Simulation summary

* cubic ZnS, under biaxial strain of +2.4% in the (001) plane: HSE06@PBE computed minimum direct energy gap 3.200 eV; vs measured: unstrained ZnS (zincblende, F-43m): band gap = 3.68 eV (300 K)
* Al3N2Sb (space group P3m1, #156): r2SCAN+D3(BJ) average DOS within approximately ±0.2 eV of the Fermi level 0.138 states/eV per atom, direction-averaged Drude plasma frequency 5.791 eV, intraband plasma frequency ω_p (E ∥ ab) 7.065 eV, intraband plasma energy for polarisation parallel to the c axis 0.884 eV, product of resistivity and electron mean free path, averaged over directions 23.35 10⁻¹⁶ Ω m², ρλ perpendicular to the c-axis 16.30 10⁻¹⁶ Ω m²